Calculations on an ordered monolayer of the carboxylic acid C13H26O2 (R-COOH → RCOO* + H*, R = dodecyl, H* on a surface anion) on bare anatase TiO2(101) (2.58 molecules per nm², 1 per cell) with r2SCAN+rVV10 on rev-vdW-DF2 geometries (remark: not checked against measurements) yield a grafting energy per molecule from the vapour onto the ungrafted surface (favourable when negative) of -2.35 eV. With ωB97M-V//r2SCAN+rVV10, we obtain for tetrakis(dimethylamido)hafnium adsorbed on a full inhibitor layer of 1,3-dimethylimidazol-2-ylidene (bound by IMe + H* → C5H9N2*; 0.7 per nm²) on amorphous SiO2 with 4.1×10¹⁴ OH/cm² (A = 1.45 nm² per cell) (remark: not checked against measurements; includes a rearrangement of the surface; one patch of a glass that a learned potential made; the slab has a lower form) an energy of molecular adsorption, with negative values meaning bound of -1.47 eV. Calculations on the reaction CHCHO* → C2H2* + O* on Ir(211) with optB88-vdW//rev-vdW-DF2 (remark: not checked against measurements) yield a Δ_rE for separately adsorbed species of -0.54 eV. With ωB97X-D3(BJ), we obtain for gaseous Ta(tBu)F4⁺ (doublet, cation of: (tert-butyl)tetrafluorotantalum) a Hirshfeld charge on Ta of 1.13 e, a net charge on the tert-butyl ligand from Hirshfeld population analysis of 0.40 e, a lowest net atomic charge on F from Hirshfeld population analysis of -0.14 e, a most positive fluorine Hirshfeld atomic charge of -0.13 e, a net Hirshfeld spin population at the Ta site of 0.17 and a Hirshfeld spin population on the tert-butyl ligand of 0.77. Calculations on a Zr dopant on a La site (ZrLa) in A-La2O3 (lowest-energy configuration for each charge state) with HSE06 hybrid DFT (remark: not checked against measurements) yield a transition level (-/+) above E_v of 4.80 eV, a pressure derivative of the (+1/-1) level position above the valence-band maximum of 24 meV/GPa and a d[E_C − ε(+1/-1)]/dP of -19 meV/GPa. With DFT (PBEsol), we obtain for the band of the torsion of OH bonded to Ga (one mode per cell) at the reacting site after the step H2O(g) → OH* + H* (at two bonded surface atoms (bare Ga and bare N)) on clean GaN(10-10) (1.3 nm² cell) (remark: not checked against measurements; the product may have lower forms; rough, from few k-points) an in-plane IR intensity per cell (x + y) of 110 km/mol. Calculations on a missing O atom (VO) in HfO2 (Pca21) (lowest-energy configuration for each charge state) with HSE06 hybrid DFT (remark: not checked against measurements) yield a charge-state +1 relaxation volume, Fermi level pinned to the valence band edge of -0.9 Å^3 and a relaxation volume in charge state +1 with the Fermi level at the conduction band minimum of 0.5 Å^3. Calculations on Br2 on Si(100)-(2×1) where every dimer carries one OH on one atom and one H on the other, the OH always on the same side of the row (coverage 0.85 × 10¹⁴ cm⁻², molecular state) with RPBE-D3//r2SCAN+rVV10 (remark: not checked against measurements; at best metastable, as a reacted form is lower in r2SCAN+rVV10) yield an adsorbate binding energy E_b (more negative = stronger binding) of -0.44 eV. With r2SCAN meta-GGA, we obtain for an In atom (neighbours O at 2.10, 2.15, 2.16, 2.17 and 2.23 Å; nearest metal In at 3.23 Å; 5.01 Å from the defect) at interstitial H (charge 0; as a hydroxyl; nearest metals Ga at 2.4 Å, Ga at 2.6 Å, In at 2.7 Å, In at 2.8 Å and Ga at 2.8 Å) in amorphous In-Ga oxide (In:Ga = 1:1) (remark: not checked against measurements; a learned potential made the glass; this method's Ga and In couplings were 30 to 70% too small in two measured radicals; the isotropic part lacks core polarization; this form is never the stable one in HSE06) a ¹¹⁵In isotropic hyperfine coupling constant of 75.6 MHz, a principal hyperfine parameter A_ii of ¹¹⁵In (smallest in magnitude) of 74.8 MHz, a middle eigenvalue of the In-115 hyperfine matrix (ordered by magnitude) of 75.3 MHz and a principal ¹¹⁵In hyperfine coupling constant of greatest magnitude of 76.7 MHz. Calculations on a Zn atom (bonded to 3 O; to 4 O without the defect; 2.62 Å from the defect) at an O vacancy (charge +2; the missing O was bonded to 4 Zn; nearest metals Zn at 2.1 Å, Zn at 2.5 Å, Zn at 2.6 Å, Zn at 2.7 Å and Zn at 3.7 Å) in amorphous In-Zn oxide (In:Zn = 1:5) with r2SCAN meta-GGA (remark: such values missed their lab check; a learned potential made the glass; includes a lasting rearrangement of the glass) yield a C_Q (e²qQ/h) of ⁶⁷Zn of 46.3 MHz and an EFG tensor asymmetry of 0.65. With r2SCAN meta-GGA, we obtain for Tl substituting for Au at the Σ7 (321)[-111] symmetric tilt grain boundary in fcc Au (one Tl per 0.32 nm² of grain boundary, 0 K tensile test along the boundary normal without Poisson contraction, 44-site bicrystal, smallest width 5.1 Å, boundary separation 12 Å, strain referenced to the pristine bicrystal length, tensile positive) a normal stress at 0% strain of -2.4 GPa, a normal stress at 3% strain of 2.2 GPa and a normal stress at 6% strain of 4.4 GPa. With r2SCAN+rVV10, we obtain for Sm-doped polar orthorhombic ZrO2 (Pca2₁) with Sm on 6.25% of cation sites and charge-compensating vacancies on 1.56% of O sites (relaxed lattice parameters and positions (zero stress), one Zr30Sm2O63 SQS, no configurational averaging) (remark: not checked against measurements) a cell length a of 5.291 Å, a lattice parameter b of 5.082 Å and a c-axis lattice constant of 5.118 Å.